First-principles data

InGaPAs in P3m1, trigonal, neutral Ga-on-In antisite (Ga_In), cell size N_atoms = 36; PBE0@PBE; calculated max. energy gap near EF 1.562 eV; calculated energy gap between occupied and unoccupied states 1.562 eV
Sc3Ga2N5 in C2/m, monoclinic, C replacing N (C_N) (next to 3 Ga and 3 Sc), 1 of 15 replaced; GGA-PBEsol; calculated max. energy gap near EF 0.566 eV; calculated energy gap between occupied and unoccupied states 0.000 eV
Sc2O2Se in I4/mmm, tetragonal; GGA-PBEsol; calculated max. energy gap near EF 1.146 eV; calculated energy gap between occupied and unoccupied states 1.146 eV
Zn3Al2S6 in R3, P substituting for S (site 4 of 4), 4.17% P; HSE06 hybrid DFT; calculated max. energy gap near EF 3.183 eV; calculated energy gap between occupied and unoccupied states 0.472 eV; cell spin magnetic moment 1 μB; maximum spin magnetic moment on a single atom 0.215 μB